formula  space group  case  method  result
Au2CuAl  I-4m2  -  PBE  formation energy -0.25 eV per atom
rhombohedral BiAlO3  R3c  -1.5% biaxial strain in the (0001) plane  PBEsol  hole mass (harmonic mean over directions) 1.619 m_e; energy relative to the unstrained cell 6.887 meV/atom; mean in-plane stress, positive in tension -6.445 GPa